r²SCAN predicts that an O atom (bonded to 3 Ga; 3.39 Å from the defect) at an O vacancy (charge 0; the missing O was bonded to 3 Ga; nearest metals Ga at 1.2 Å, Ga at 1.9 Å, Ga at 2.5 Å, Ga at 3.3 Å and Ga at 3.4 Å) in amorphous Ga2O3 (remark: such values missed their lab check; a learned potential made the glass; includes a lasting rearrangement of the glass) has a ¹⁷O quadrupole coupling C_Q (eQV_zz/h) of -5.79 MHz and an electric field gradient asymmetry parameter of 0.53.
transition-state theory with Eckart tunneling on ωB97M-V//ωB97X-D3(BJ) gives the gas-phase ligand exchange Ru(acac)2(CO)2 + Si2H6 → RuH(acac)(CO)2 + CH3C(O)CHC(CH3)OSiH2SiH3 (acac: acetylacetonate) (remark: not checked against measurements; part of the path wasn't followed, so the barrier may be higher) a log₁₀[k∞(100 °C)/(cm³ molec⁻¹ s⁻¹)] of -29.3, a log₁₀[k∞(200 °C)/(cm³ molec⁻¹ s⁻¹)] of -26.2, a log₁₀[k∞(300 °C)/(cm³ molec⁻¹ s⁻¹)] of -24.2 and a log₁₀[k∞(400 °C)/(cm³ molec⁻¹ s⁻¹)] of -22.7.
r²SCAN predicts that interstitial Si in 4H-SiC in P63mc (4H polytype, charge -2, on the Si site with 4 C at 1.88 to 1.89 Å, atom: Si with 2 C at 1.83 to 1.90 Å and 4 Si at 2.03 to 2.56 Å, part of the defect) (remark: leaves out electrons in basins with no nucleus) has a Si Bader charge q (ground state) of 1.52 e.
LDA gives CaZrO₃ perovskite (film with -2% equibiaxial strain in the (001) plane, P21/m symmetry, axes apc ≤ bpc, monodomain, cell fully clamped, 0 K) (remark: not checked against measurements) an average static permittivity ⟨εs⟩ of 34.3, a static k value in the film thickness direction of 34.1, a static k-value in the a direction of 22.2, a total (electronic + ionic) dielectric constant along b of 46.6 and a c-axis static dielectric constant of 34.1.